Calculated properties

Compound  Symmetry  Theory  Result
RbLi2ScBr6  R-3  r2SCAN+rVV10  C11 36.1 GPa; C12 11.0 GPa; C13 7.2 GPa; C33 21.1 GPa; C44 5.5 GPa; C14 -1.2 GPa
C₆H₁₄AgClN₂O₄  P2₁/m, No. 11  r2SCAN+rVV10  C11 32.1 GPa; C12 14.2 GPa; C13 6.1 GPa; C22 39.3 GPa; C23 12.4 GPa; C33 25.9 GPa